First-principles data

- S vacancy near the interface of amorphous HfO2 on single-layer WS2, at a depth of 1.5 Å in single-layer WS2 from interface 1: TASK (remark: one site in one model; shallow levels aren't counted) stable charge with the Fermi level at the VBM of monolayer WS2 0.00 e, stable charge with the Fermi level at the CBM of monolayer WS2 -1 e